Calculated properties

amorphous SiO2 with 4.1 OH per nm², Si atom (in a molecule with no bond to the surface; bonded to O and 3 C) of intact adsorbed SiMe3(OEt), coverage 0.69 per nm² by PBEsol ΔSCF on r2SCAN+rVV10 geometries (remark: not checked against measurements; one small patch, and a learned potential made the glass; the surface is metastable, as it has a lower form) => core-level Si 2p3/2 binding-energy shift (relative to Si bonded to O and 3 C in gaseous SiMe3(OEt)) -0.19 eV
bare Ru(0001), Si atom (in C4H12N2Si; bonded to 2 N, and to 2 Ru of the surface) of reacted SiH2(NMe2)2 (split into C4H13N2Si (on Ru) and H (on Ru)), coverage 0.99 per nm² by RPBE ΔSCF on r2SCAN+rVV10 geometries (remark: not checked against measurements; other products may be lower) => core-level Si 2p3/2 binding-energy shift (relative to Si bonded to 2 H and 2 N in gaseous SiH2(NMe2)2, after adding the adsorbate-free surface's work function) -1.29 eV
bare Si(100), with buckled dimers (p(2×2)), Si atom (in H8NSi3; bonded to 2 H and N, and to Si of the surface) of reacted trisilylamine (split into H8NSi3 (on Si) and H (on Si)), coverage 0.85 per nm² by PBEsol ΔSCF on r2SCAN+rVV10 geometries (remark: not checked against measurements; other products may be lower) => Si 2p3/2 core-level shift (CLS) referenced to Si coordinated by 3 H and N in gas-phase SiH3(NSi2H6) -1.28 eV